Simulation summary

ZnBi₂ in I4/mmm
functional: PBE+D3(BJ)
remark: doubtful
average electron speed at the Fermi level: 10.07 10⁵ m/s

AuGaTe2 in P3m1, -1% biaxial strain in the (0001) plane
functional: DFT-LDA
remark: doubtful
average electron speed at the Fermi level: 3.713 10⁵ m/s